Simulation summary

Cd substituting for Pt in PtIn2 (Fm-3m) (25% Cd) was studied in r2SCAN, where its density of states within about 0.4 eV of the Fermi energy equals 0.373 states/eV per atom.
Within LDA, Y substituting for Au in A15 V3Au (Pm-3n) (1 in 8) is found to have a density of states within about 0.4 eV of the Fermi energy of 1.402 states/eV per atom.
Within HSE12s, a neutral Pd-on-Ga antisite (Pd_Ga) in Ga2PdRu (#225) (32 atoms/cell) is found to have a density of states within about 0.4 eV of the Fermi energy of 0.246 states/eV per atom.
Within r²SCAN+rVV10, N substituting for B (next to 4 Ru) in Ca2Ru3CoB4 (P-4m2) (1 in 16) is found to have a density of states within about 0.4 eV of the Fermi energy of 0.445 states/eV per atom.
A neutral Al-on-Ni antisite (Al_Ni) in Al5Ni (#140) (48 atoms/cell) was studied in PBEsol, where its density of states within about 0.4 eV of the Fermi energy equals 0.298 states/eV per atom.
Cd substituting for Au in La3AuGa3Ge2 (P31m) (1 in 6) was studied in r2SCAN, where its density of states within about 0.4 eV of the Fermi energy equals 0.449 states/eV per atom.
Within PBEsol, substitutional Ge on the Ga site (Ge_Ga) (next to 4 Ni and 8 Rh) in AuGa2NiRh4 (#123) (1 of 8 replaced) is found to have a density of states within about 0.4 eV of the Fermi energy of 0.996 states/eV per atom, a DOS spin polarization near E_F of -9.63 %, a total spin magnetic moment of the cell of 6.357 μ_B and a maximum site-projected spin moment of 0.705 μ_B.
Within r²SCAN+D3(BJ), Pt4SSe5Te2 (#156) is found to have a density of states within about 0.4 eV of the Fermi energy of 0.289 states/eV per atom.